Relaxed structures from a DFT study of an O vacancy near the interface of amorphous Al2O3 on monolayer WSe2

They can include metastable forms and reference structures, such as a clean host or a free molecule. Learned potentials proposed many of the starting structures, and made any amorphous part.

A periodic cell (Al64H8O99Se32W16, charge +1, net moment 1 μB), relaxed in r2SCAN+rVV10:
219
Lattice="13.1978 0 0 0 11.4296 0 0 0 19.3007" pbc="T T T"
Se 3.602 0.652 1.539
Se 10.232 0.669 1.527
Se 3.589 6.346 1.54
Se 6.904 6.342 1.538
Se 5.238 9.216 1.543
Se 0.312 0.626 1.603
Se 6.907 0.641 1.571
Se 1.939 3.505 1.577
Se 5.25 3.495 1.564
Se 8.549 3.512 1.59
Se 0.28 6.366 1.573
Se 10.178 6.388 1.613
Se 1.94 9.215 1.553
Se 11.837 9.228 1.566
Se 8.536 9.251 1.574
Se 11.82 3.547 1.659
W 3.596 2.54 3.232
W 6.897 2.55 3.239
W 1.942 5.415 3.228
W 5.252 5.413 3.218
W 3.595 8.246 3.206
W 6.863 8.233 3.208
W 0.291 8.265 3.23
W 10.19 8.291 3.243
W 1.991 11.12 3.231
W 5.22 11.114 3.22
W 11.838 11.125 3.241
W 8.609 11.181 3.231
W 10.181 2.525 3.261
W 0.305 2.558 3.26
W 8.532 5.425 3.255
W 11.848 5.459 3.277
Se 0.33 0.64 4.885
Se 6.886 0.636 4.891
Se 3.614 0.653 4.916
Se 10.239 0.655 4.935
Se 1.958 3.516 4.906
Se 5.245 3.506 4.897
Se 8.53 3.515 4.921
Se 11.842 3.522 4.927
Se 0.317 6.375 4.922
Se 3.595 6.353 4.886
Se 6.878 6.365 4.908
Se 10.177 6.402 4.917
Se 1.962 9.197 4.878
Se 5.232 9.204 4.875
Se 8.509 9.228 4.864
Se 11.849 9.219 4.909
H 1.377 8.182 7.073
H 1.565 11.34 7.154
Al 10.542 0.443 7.382
H 9.591 6.317 7.432
H 7.518 8.593 7.671
O 9.756 10.282 7.741
O 12.237 0.633 7.796
O 7.024 9.417 7.821
O 1.413 10.656 7.823
O 1.369 2.172 7.917
O 1.335 7.754 7.945
O 9.511 5.537 7.987
O 9.17 1.171 8.112
O 4.273 7.517 8.053
O 6.894 6.165 8.209
O 4.333 1.964 8.323
O 7.196 3.433 8.263
O 6.695 0.508 8.368
O 11.768 3.401 8.356
O 12.079 6.144 8.375
Al 5.351 8.966 8.409
O 12.18 9.073 8.403
Al 8.108 10.94 8.388
Al 12.94 2.208 8.499
O 4.457 4.728 8.502
O 4.264 10.353 8.508
Al 5.483 3.294 8.607
Al 12.975 10.667 8.74
Al 11.001 4.865 8.835
Al 8.005 5.005 8.81
Al 12.918 7.511 8.778
Al 5.095 0.447 8.937
Al 5.375 6.339 8.921
Al 2.754 7.426 8.924
Al 2.659 2.046 8.993
Al 8.405 2.385 9.047
Al 10.623 9.617 9.128
Al 2.471 10.381 9.266
O 9.421 3.759 9.554
O 2.323 5.95 9.773
O 5.896 8.045 9.806
O 11.534 10.942 9.929
O 2.792 0.546 9.972
O 9.956 8.309 10.022
Al 3.541 4.653 10.06
O 2.918 8.786 10.069
O 0.825 10.179 10.115
O 8.564 10.521 10.121
O 13.172 1.804 10.293
O 2.526 3.211 10.374
O 5.515 3.253 10.415
O 7.918 1.733 10.593
O 0.216 7.478 10.555
O 5.187 0.61 10.696
O 7.673 5.038 10.67
O 10.738 5.568 10.703
O 4.826 5.808 10.677
Al 12 0.744 11.203
Al 9.331 4.496 11.236
Al 1.201 6.05 11.18
Al 8.728 9.046 11.203
O 0.225 4.547 11.329
Al 6.311 1.786 11.399
Al 10.756 7.3 11.39
Al 0.006 9.281 11.424
Al 8.711 0.333 11.456
Al 0.987 2.811 11.517
Al 6.08 4.644 11.465
Al 5.91 7.985 11.499
Al 3.601 0.705 11.603
O 10.325 1.022 11.767
Al 2.999 8.979 11.814
O 11.571 8.831 11.989
O 7.056 9.133 12.032
O 9.101 7.499 12.066
Al 11.848 4.775 12.182
O 10.518 3.582 12.266
O 4.359 8.039 12.309
O 2.508 6.021 12.443
O 3.668 10.51 12.387
O 12.668 10.882 12.377
O 7.194 0.449 12.549
O 1.894 1.045 12.516
O 6.336 6.494 12.498
O 1.392 8.87 12.54
O 6.7 3.213 12.576
O 9.227 10.166 12.581
Al 4.41 6.332 12.749
O 4.355 1.844 12.817
O 12.606 1.914 12.755
O 4.593 4.506 12.784
O 11.686 6.472 12.755
O 1.927 3.441 13.077
O 8.717 5.176 13.144
Al 7.983 6.776 13.149
Al 10.96 10.113 13.221
Al 10.663 2.014 13.3
Al 0.379 0.568 13.533
Al 7.491 9.787 13.647
O 8.801 2.263 13.845
Al 7.948 3.775 13.76
O 12.498 4.36 13.815
Al 2.953 4.829 13.842
Al 2.827 1.906 13.883
Al 5.308 3.141 13.859
Al 7.577 1.057 14.139
Al 4.066 10.428 14.104
O 10.904 0.234 14.21
Al 11.826 7.181 14.318
Al 1.278 9.025 14.285
Al 0.721 3.597 14.405
O 7.827 8.078 14.395
O 4.117 6.178 14.532
O 10.964 8.756 14.566
O 5.7 10.006 14.629
O 0.587 10.594 14.749
O 6.649 4.254 14.833
O 2.995 9.134 14.758
O 3.414 0.462 14.888
O 6.174 1.788 14.927
O 1.111 1.901 14.904
O 3.739 3.278 14.882
O 0.257 7.705 14.943
O 8.056 10.979 14.866
O 10.908 2.583 15.106
O 1.694 4.971 15.093
Al 11.58 4.154 15.28
O 11.127 5.893 15.454
Al 10.744 0.833 15.894
Al 4.848 6.359 16.121
Al 7.785 7.851 16.15
O 13.023 3.694 16.223
Al 10.664 9.048 16.308
O 6.674 6.508 16.392
Al 5.88 10.215 16.425
Al 6.872 4.7 16.533
Al 3.207 8.936 16.548
O 12.403 0.671 16.581
O 9.076 1.358 16.587
Al 0.334 10.663 16.577
Al 8.339 11.081 16.637
Al 3.318 0.495 16.666
Al 6.118 1.804 16.713
Al 3.737 3.477 16.692
O 8.796 4.746 16.683
Al 1.111 4.857 16.75
O 9.49 7.673 16.709
O 10.017 10.579 16.687
Al 0.549 1.955 16.752
Al 0.338 7.875 16.778
O 4.958 4.727 16.882
Al 10.05 6.004 16.877
O 1.524 9.184 16.941
O 7.34 9.357 16.868
O 4.112 7.604 17.003
O 12.291 9.126 16.983
O 4.182 10.383 16.956
O 6.668 0.224 17.118
O 1.636 0.498 17.134
O 4.381 1.868 17.128
Al 8.942 2.975 17.278
O 2.11 3.504 17.305
O 7.123 3.086 17.374
O 0.554 6.32 17.445
O 10.454 3.036 18.137
O 11.08 5.609 18.187
H 12.013 5.877 18.191
O 13.04 2.319 18.434
H 12.054 2.493 18.435
H 10.713 3.941 18.416
H 0.283 2.866 19.102

A periodic cell (Al64H8O99Se32W16, charge +2), relaxed in HSE06+D3(BJ):
219
Lattice="13.1978 0 0 0 11.4296 0 0 0 19.3007" pbc="T T T"
Se 3.875 0.74 1.634
Se 2.212 3.587 1.646
Se 3.872 6.431 1.615
Se 7.183 6.438 1.644
Se 2.212 9.308 1.621
Se 5.525 9.314 1.621
Se 0.573 0.729 1.679
Se 7.182 0.747 1.656
Se 10.472 0.754 1.692
Se 5.527 3.583 1.654
Se 8.817 3.602 1.697
Se 12.097 3.63 1.73
Se 0.547 6.448 1.667
Se 10.46 6.472 1.709
Se 8.828 9.32 1.653
Se 12.108 9.324 1.66
W 3.865 2.64 3.3
W 7.167 2.641 3.327
W 0.58 2.651 3.328
W 2.229 5.494 3.288
W 5.518 5.498 3.291
W 8.81 5.508 3.34
W 3.87 8.342 3.258
W 0.571 8.368 3.295
W 7.164 8.353 3.282
W 10.467 8.378 3.329
W 2.24 11.207 3.289
W 5.521 11.216 3.289
W 8.812 11.215 3.322
W 12.126 11.213 3.329
W 10.461 2.653 3.356
W 12.11 5.52 3.356
Se 0.603 0.735 4.946
Se 3.877 0.733 4.948
Se 0.599 6.463 4.948
Se 3.871 6.451 4.929
Se 2.248 9.292 4.921
Se 5.497 9.296 4.92
Se 8.789 9.298 4.95
Se 7.153 0.729 4.966
Se 10.466 0.73 4.982
Se 2.233 3.605 4.965
Se 5.505 3.599 4.96
Se 8.8 3.6 4.998
Se 12.129 3.602 4.999
Se 7.145 6.466 4.956
Se 10.456 6.482 4.99
Se 12.134 9.312 4.974
H 1.258 7.344 7.017
H 1.586 11.104 7.024
H 9.558 6.242 7.409
O 12.351 0.627 7.719
H 7.468 8.55 7.746
O 6.983 9.382 7.835
O 9.723 10.278 7.781
O 1.412 10.554 7.794
O 1.379 2.292 7.908
Al 10.632 0.417 7.982
O 9.461 5.475 7.972
O 1.271 7.604 7.953
O 4.218 7.498 8.073
O 9.124 1.159 8.201
O 6.848 6.146 8.206
O 6.65 0.485 8.335
O 4.302 1.95 8.318
O 7.14 3.418 8.278
O 11.665 3.284 8.374
O 12.032 6.05 8.4
Al 5.304 8.942 8.418
Al 8.058 10.916 8.388
Al 12.964 2.216 8.474
O 4.414 4.717 8.505
O 12.139 8.993 8.474
O 4.229 10.332 8.519
Al 5.431 3.289 8.61
Al 12.977 10.604 8.644
Al 10.927 4.781 8.839
Al 7.95 4.989 8.818
Al 12.877 7.409 8.816
Al 5.06 0.431 8.921
Al 5.331 6.319 8.922
Al 2.703 7.369 8.949
Al 2.636 2.045 8.991
Al 8.32 2.375 9.087
Al 10.557 9.5 9.11
Al 2.439 10.355 9.25
O 9.355 3.74 9.577
O 11.348 11.08 9.683
O 2.327 5.893 9.821
O 5.855 8.022 9.802
O 2.725 0.524 9.942
O 9.824 8.246 9.999
Al 3.559 4.596 10.101
O 2.827 8.765 10.058
O 0.73 10.179 10.076
O 8.466 10.5 10.127
O 13.145 1.794 10.266
O 2.506 3.171 10.398
O 5.415 3.272 10.421
O 7.817 1.722 10.616
O 0.214 7.431 10.56
O 5.114 0.61 10.675
O 7.615 5.026 10.668
O 10.673 5.544 10.705
O 4.804 5.81 10.68
Al 11.945 0.768 11.16
Al 1.184 5.998 11.194
Al 8.639 9.027 11.2
O 0.18 4.518 11.321
Al 9.265 4.489 11.255
Al 8.623 0.311 11.45
Al 6.211 1.774 11.418
Al 10.666 7.271 11.38
Al 13.169 9.228 11.382
Al 0.957 2.787 11.501
Al 6.033 4.646 11.476
Al 5.846 7.932 11.489
Al 3.53 0.695 11.575
O 10.259 0.999 11.711
Al 2.946 8.959 11.803
O 11.493 8.837 11.855
O 6.981 9.091 12.026
O 9.04 7.49 12.081
Al 11.799 4.759 12.163
O 10.463 3.568 12.26
O 4.297 8.013 12.294
O 12.585 10.864 12.287
O 3.601 10.499 12.356
O 7.106 0.415 12.541
O 1.827 1.042 12.479
O 2.454 6.009 12.476
O 6.273 6.464 12.509
O 1.334 8.863 12.515
O 6.628 3.2 12.567
O 9.158 10.154 12.554
O 12.531 1.884 12.708
O 11.642 6.469 12.725
O 4.299 1.826 12.792
O 4.525 4.491 12.773
Al 4.343 6.315 12.764
O 1.874 3.423 13.066
O 8.645 5.152 13.123
Al 7.917 6.76 13.146
Al 10.895 10.1 13.151
Al 10.596 1.989 13.261
Al 0.305 0.545 13.477
Al 7.391 9.771 13.631
Al 7.882 3.75 13.743
O 8.732 2.235 13.807
Al 5.243 3.129 13.848
O 12.449 4.339 13.792
Al 2.898 4.807 13.847
Al 2.761 1.893 13.852
O 10.846 0.213 14.149
Al 7.503 1.039 14.115
Al 4 10.424 14.072
Al 11.78 7.145 14.295
Al 1.219 9.004 14.258
Al 0.668 3.577 14.388
O 7.742 8.063 14.38
O 4.063 6.147 14.539
O 10.93 8.733 14.49
O 5.629 10.001 14.598
O 2.935 9.124 14.716
O 0.512 10.571 14.684
O 3.343 0.452 14.849
O 6.587 4.232 14.811
O 7.978 10.961 14.836
O 6.111 1.777 14.906
O 1.032 1.875 14.865
O 3.674 3.258 14.865
O 0.206 7.677 14.905
O 10.841 2.555 15.07
O 1.63 4.941 15.085
Al 11.524 4.12 15.243
O 11.077 5.859 15.427
Al 10.672 0.794 15.833
Al 4.798 6.337 16.121
Al 7.715 7.837 16.128
O 12.957 3.657 16.203
Al 10.606 9.024 16.23
O 6.624 6.479 16.387
Al 5.816 10.211 16.39
O 12.327 0.626 16.521
Al 6.815 4.671 16.505
Al 3.151 8.923 16.502
Al 0.265 10.632 16.511
Al 3.244 0.485 16.621
O 9.025 1.327 16.553
O 8.742 4.704 16.625
O 9.432 7.65 16.642
O 9.95 10.546 16.618
Al 8.274 11.058 16.597
Al 6.052 1.789 16.689
Al 0.449 1.908 16.705
Al 3.67 3.463 16.675
Al 1.039 4.832 16.736
Al 0.275 7.847 16.734
Al 9.976 5.977 16.827
O 7.27 9.345 16.84
O 4.904 4.701 16.869
O 12.228 9.101 16.92
O 1.46 9.158 16.878
O 4.114 10.377 16.911
O 4.067 7.606 16.968
O 6.609 0.21 17.092
O 1.558 0.472 17.083
O 4.313 1.849 17.099
Al 8.889 2.945 17.232
O 7.072 3.06 17.348
O 2.055 3.51 17.307
O 0.468 6.297 17.413
O 10.359 3.011 18.16
O 10.952 5.594 18.179
H 11.881 5.859 18.189
O 12.919 2.238 18.402
H 11.939 2.438 18.385
H 10.604 3.922 18.417
H 0.142 2.8 19.062

A periodic cell (Al64H8O99Se32W16, charge +1, net moment 1 μB), relaxed in HSE06+D3(BJ):
219
Lattice="13.1978 0 0 0 11.4296 0 0 0 19.3007" pbc="T T T"
Se 3.963 0.843 1.621
Se 7.276 0.852 1.635
Se 2.305 3.688 1.637
Se 5.621 3.686 1.64
Se 3.966 6.529 1.603
Se 7.28 6.536 1.628
Se 2.303 9.41 1.61
Se 5.618 9.414 1.602
Se 8.925 9.417 1.634
Se 12.204 9.424 1.648
Se 0.669 0.832 1.669
Se 10.566 0.853 1.674
Se 8.913 3.708 1.683
Se 12.195 3.731 1.717
Se 0.646 6.549 1.658
Se 10.563 6.575 1.696
W 3.964 8.443 3.242
W 3.959 2.742 3.288
W 7.263 2.743 3.311
W 0.675 2.751 3.319
W 10.553 2.751 3.34
W 2.327 5.593 3.28
W 5.615 5.6 3.279
W 8.908 5.609 3.325
W 12.207 5.62 3.347
W 0.667 8.47 3.286
W 7.258 8.453 3.263
W 10.563 8.478 3.317
W 2.332 11.307 3.281
W 5.615 11.318 3.269
W 8.903 11.314 3.299
W 12.218 11.314 3.316
Se 0.691 0.834 4.938
Se 3.974 0.833 4.935
Se 7.247 0.829 4.947
Se 5.602 3.7 4.946
Se 0.695 6.563 4.937
Se 3.97 6.555 4.918
Se 7.242 6.57 4.942
Se 2.346 9.392 4.912
Se 5.593 9.401 4.898
Se 8.879 9.401 4.931
Se 10.55 0.824 4.963
Se 2.329 3.703 4.958
Se 8.895 3.7 4.984
Se 12.22 3.699 4.987
Se 10.551 6.583 4.981
Se 12.226 9.416 4.963
H 1.276 7.397 7.013
H 1.567 11.173 7.047
H 9.542 6.28 7.418
O 12.312 0.605 7.701
H 7.418 8.509 7.797
O 6.938 9.349 7.837
O 9.679 10.246 7.811
O 1.398 10.569 7.778
O 1.364 2.264 7.904
Al 10.598 0.375 8.016
O 9.439 5.495 7.954
O 1.264 7.63 7.955
O 4.2 7.498 8.129
O 9.095 1.147 8.157
O 6.818 6.171 8.216
O 6.599 0.468 8.304
O 4.267 1.954 8.347
O 7.117 3.428 8.257
O 11.651 3.286 8.356
O 12.017 6.034 8.411
Al 8.003 10.892 8.392
Al 12.938 2.2 8.453
O 4.402 4.711 8.529
Al 5.281 8.94 8.481
O 12.094 8.966 8.462
O 4.205 10.331 8.543
Al 5.415 3.281 8.634
Al 12.947 10.577 8.613
Al 10.895 4.774 8.844
Al 7.928 5.005 8.809
Al 12.864 7.398 8.805
Al 5.028 0.436 8.948
Al 2.595 2.034 9.028
Al 8.322 2.386 9.042
Al 5.306 6.308 8.955
Al 2.671 7.365 8.987
Al 10.517 9.455 9.14
Al 2.414 10.354 9.253
O 9.338 3.758 9.54
O 11.315 11.052 9.665
O 2.287 5.856 9.79
O 5.854 8.039 9.87
O 2.705 0.509 9.974
O 9.721 8.229 10.021
O 0.711 10.147 10.033
Al 3.524 4.575 10.12
O 2.822 8.772 10.082
O 8.345 10.486 10.122
O 13.132 1.758 10.225
O 2.462 3.161 10.426
O 5.416 3.275 10.438
O 0.248 7.418 10.524
O 7.839 1.738 10.566
O 7.583 5.023 10.649
O 5.093 0.644 10.698
O 10.608 5.554 10.712
O 4.753 5.807 10.703
Al 11.939 0.739 11.126
Al 1.122 5.946 11.153
O 0.1 4.491 11.338
Al 9.22 4.465 11.253
Al 8.583 9.052 11.253
Al 13.184 9.191 11.348
Al 8.639 0.303 11.432
Al 6.263 1.784 11.403
Al 10.599 7.262 11.401
Al 0.858 2.752 11.54
Al 6.023 4.646 11.508
Al 3.513 0.703 11.618
O 10.27 1.044 11.645
Al 5.826 7.917 11.554
O 11.508 8.8 11.742
Al 2.947 8.973 11.823
O 10.426 3.543 12.222
Al 11.731 4.758 12.206
O 8.995 7.517 12.163
O 6.933 9.084 12.177
O 12.598 10.833 12.236
O 4.259 7.982 12.325
O 2.382 5.947 12.42
O 9.273 10.21 12.409
O 3.618 10.495 12.405
O 7.101 0.486 12.479
O 1.804 0.993 12.523
O 6.242 6.423 12.515
O 1.334 8.861 12.515
O 12.559 1.881 12.638
O 6.624 3.211 12.593
Al 4.24 6.26 12.716
O 11.634 6.48 12.715
O 4.223 1.831 12.848
O 4.476 4.467 12.769
O 1.748 3.394 13.104
O 8.62 5.108 13.088
Al 10.93 10.039 13.065
Al 10.617 1.969 13.22
Al 7.882 6.695 13.185
Al 0.245 0.513 13.486
O 8.754 2.193 13.8
Al 5.199 3.118 13.827
Al 7.91 3.723 13.828
Al 2.751 4.781 13.845
Al 2.676 1.9 13.892
O 12.248 4.321 13.861
Al 7.115 9.538 13.876
O 10.923 0.122 14.056
Al 7.523 0.981 14.074
Al 3.921 10.45 14.14
Al 11.812 7.101 14.317
Al 1.191 8.998 14.258
Al 0.474 3.551 14.431
O 10.998 8.722 14.4
O 3.858 6.146 14.486
O 7.609 7.891 14.509
O 5.513 9.934 14.723
O 0.496 10.557 14.695
O 6.558 4.296 14.813
O 2.883 9.149 14.784
O 7.9 10.842 14.768
O 3.311 0.483 14.919
O 6.145 1.781 14.878
O 0.931 1.852 14.883
O 3.624 3.284 14.883
O 0.243 7.662 14.919
O 11.016 2.354 14.987
O 1.48 4.913 15.072
Al 11.241 4.087 15.344
O 11.147 5.978 15.517
Al 10.687 0.685 15.726
O 9.481 4.204 15.974
Al 4.605 6.441 16.021
Al 10.638 8.996 16.136
O 12.845 3.633 16.256
Al 7.741 7.695 16.292
O 8.986 1.223 16.382
Al 6.659 4.698 16.513
Al 5.757 10.159 16.523
O 9.943 10.505 16.512
Al 0.237 10.592 16.536
Al 8.262 10.972 16.524
O 12.274 0.532 16.554
O 9.508 7.734 16.591
Al 3.069 8.969 16.579
Al 3.218 0.545 16.688
Al 6.106 1.794 16.651
Al 0.302 1.863 16.692
Al 3.645 3.517 16.682
Al 0.936 4.825 16.748
Al 9.731 5.925 16.696
O 7.806 5.995 16.845
Al 0.243 7.823 16.752
O 4.872 4.816 16.86
O 12.217 9.098 16.894
O 7.225 9.272 16.879
Al 9.004 2.833 17.017
O 3.887 7.585 17.043
O 1.401 9.177 16.971
O 4.06 10.406 17.014
O 6.612 0.187 17.074
O 1.52 0.51 17.108
O 4.356 1.909 17.103
O 7.185 3.117 17.216
O 2.062 3.612 17.348
O 0.453 6.3 17.462
O 10.24 2.837 18.246
O 10.486 5.468 18.203
O 12.796 2.178 18.415
H 11.8 2.354 18.379
H 10.421 3.786 18.442
H 11.344 5.855 18.382
H 13.181 2.839 18.999

A periodic cell (Al64H8O99Se32W16), relaxed in HSE06+D3(BJ):
219
Lattice="13.1978 0 0 0 11.4296 0 0 0 19.3007" pbc="T T T"
Se 0.755 0.921 1.641
Se 4.042 0.932 1.593
Se 7.356 0.939 1.598
Se 10.649 0.936 1.638
Se 2.388 3.776 1.611
Se 5.7 3.774 1.608
Se 8.996 3.794 1.645
Se 0.734 6.638 1.627
Se 4.047 6.617 1.574
Se 7.361 6.623 1.593
Se 10.648 6.656 1.646
Se 2.386 9.499 1.583
Se 5.697 9.501 1.568
Se 9.007 9.501 1.596
Se 12.29 9.51 1.615
Se 12.284 3.816 1.681
W 5.699 5.687 3.247
W 4.047 8.531 3.213
W 7.341 8.54 3.227
W 5.697 11.405 3.235
W 0.758 2.836 3.292
W 4.043 2.83 3.261
W 7.345 2.83 3.275
W 10.636 2.836 3.301
W 2.41 5.68 3.254
W 8.994 5.697 3.286
W 12.288 5.708 3.308
W 0.75 8.556 3.257
W 10.645 8.559 3.277
W 2.413 11.395 3.256
W 8.986 11.401 3.261
W 12.299 11.401 3.283
Se 0.768 0.918 4.916
Se 4.06 0.919 4.907
Se 7.332 0.916 4.911
Se 10.629 0.911 4.928
Se 2.411 3.789 4.933
Se 5.689 3.788 4.914
Se 8.979 3.786 4.945
Se 4.057 6.644 4.89
Se 0.774 6.651 4.906
Se 7.329 6.658 4.908
Se 10.633 6.667 4.946
Se 2.428 9.479 4.886
Se 5.679 9.49 4.864
Se 8.963 9.488 4.893
Se 12.303 9.5 4.928
Se 12.298 3.787 4.953
H 1.316 7.36 7.054
H 1.576 11.165 7.083
H 9.549 6.263 7.437
O 12.311 0.578 7.719
H 7.41 8.466 7.8
O 6.936 9.311 7.817
O 9.687 10.22 7.829
O 1.404 10.537 7.792
O 1.369 2.236 7.925
O 9.445 5.465 7.952
O 1.29 7.576 7.999
Al 10.602 0.347 8.069
O 9.096 1.123 8.161
O 6.827 6.144 8.2
O 4.205 7.477 8.159
O 6.588 0.425 8.284
O 7.11 3.402 8.266
O 4.268 1.93 8.362
O 11.658 3.265 8.367
O 12.017 6.013 8.42
Al 7.996 10.855 8.392
Al 12.943 2.175 8.476
O 4.397 4.687 8.535
Al 5.288 8.917 8.504
O 12.106 8.93 8.478
Al 5.409 3.263 8.648
O 4.206 10.305 8.562
Al 12.953 10.547 8.63
Al 7.931 4.982 8.816
Al 12.881 7.361 8.837
Al 10.896 4.752 8.863
Al 5.031 0.412 8.963
Al 8.322 2.364 9.047
Al 5.318 6.273 8.951
Al 2.692 7.318 9.05
Al 2.598 2.014 9.057
Al 10.525 9.416 9.155
Al 2.418 10.319 9.279
O 9.335 3.732 9.546
O 11.317 11.018 9.681
O 2.329 5.812 9.867
O 5.896 8.035 9.877
O 2.701 0.48 9.991
O 9.703 8.199 10.02
O 0.715 10.109 10.046
O 2.836 8.745 10.119
O 8.308 10.46 10.12
O 13.133 1.731 10.242
Al 3.592 4.526 10.189
O 2.475 3.128 10.46
O 5.376 3.289 10.456
O 0.272 7.38 10.548
O 7.81 1.72 10.557
O 7.585 5.007 10.647
O 5.085 0.643 10.71
O 10.602 5.525 10.709
O 4.806 5.816 10.686
Al 11.932 0.722 11.15
Al 1.152 5.917 11.216
Al 9.21 4.441 11.273
Al 8.553 9.025 11.256
Al 8.619 0.279 11.432
Al 6.253 1.778 11.434
O 0.111 4.466 11.366
Al 10.581 7.231 11.406
Al 13.183 9.162 11.367
Al 6.034 4.655 11.539
Al 3.506 0.686 11.64
O 10.252 1.034 11.628
Al 0.872 2.718 11.577
Al 5.822 7.861 11.556
O 11.505 8.764 11.734
Al 2.943 8.937 11.865
O 10.423 3.518 12.228
Al 11.733 4.726 12.219
O 8.978 7.486 12.158
O 6.915 9.048 12.194
O 12.589 10.803 12.241
O 4.269 7.959 12.36
O 9.281 10.19 12.369
O 3.59 10.476 12.432
O 7.09 0.478 12.472
O 1.786 0.997 12.529
O 2.382 5.965 12.51
O 6.244 6.385 12.543
O 1.321 8.834 12.537
O 12.537 1.848 12.644
O 6.623 3.209 12.606
O 11.612 6.446 12.719
O 4.463 4.466 12.768
O 4.21 1.823 12.862
Al 4.267 6.263 12.854
O 1.742 3.389 13.145
O 8.611 5.078 13.09
Al 10.907 9.998 13.069
Al 10.59 1.935 13.226
Al 7.886 6.671 13.214
Al 0.224 0.491 13.505
O 8.737 2.156 13.79
Al 5.199 3.121 13.849
Al 2.669 1.892 13.913
Al 7.927 3.708 13.894
O 12.234 4.287 13.875
Al 2.749 4.787 13.925
Al 7.06 9.459 13.916
O 10.891 0.09 14.043
Al 7.503 0.942 14.081
Al 3.879 10.408 14.175
Al 11.761 7.066 14.327
Al 1.148 8.956 14.281
O 10.938 8.679 14.393
Al 0.462 3.538 14.466
O 7.582 7.839 14.518
O 3.907 6.103 14.585
O 5.471 9.901 14.733
O 0.447 10.522 14.699
O 7.871 10.789 14.738
O 6.532 4.263 14.835
O 2.834 9.108 14.81
O 3.271 0.45 14.933
O 6.119 1.749 14.868
O 0.895 1.821 14.891
O 3.609 3.268 14.907
O 0.192 7.622 14.929
O 10.994 2.309 14.994
O 1.45 4.902 15.116
Al 11.201 4.05 15.342
O 11.081 5.935 15.504
Al 10.627 0.629 15.72
O 9.405 4.143 15.883
Al 10.511 8.914 16.136
Al 4.65 6.541 16.165
O 8.918 1.169 16.349
O 12.816 3.6 16.268
Al 7.449 7.559 16.34
Al 5.708 10.053 16.548
Al 0.151 10.54 16.535
O 9.897 10.467 16.496
Al 8.197 10.895 16.509
O 12.214 0.489 16.558
Al 6.043 1.737 16.641
Al 6.59 4.659 16.552
O 9.359 7.673 16.565
Al 2.968 8.87 16.616
Al 3.167 0.479 16.705
Al 0.245 1.817 16.691
Al 3.615 3.502 16.719
Al 9.644 5.897 16.682
Al 0.903 4.809 16.787
Al 0.16 7.777 16.767
O 4.841 4.77 16.929
O 7.803 5.862 16.939
O 12.112 9.031 16.883
O 7.239 9.267 16.89
Al 8.931 2.789 16.964
O 1.296 9.158 16.98
O 3.992 10.305 17.029
O 6.532 0.129 17.054
O 1.463 0.472 17.117
O 4.295 1.857 17.11
O 3.44 7.343 17.096
O 7.128 3.048 17.214
O 2.028 3.598 17.388
O 0.288 6.245 17.49
O 10.499 5.419 18.147
O 10.174 2.818 18.192
H 11.412 5.724 18.171
H 11.712 2.317 18.343
O 12.709 2.137 18.411
H 10.368 3.773 18.363
H 13.074 2.839 18.96
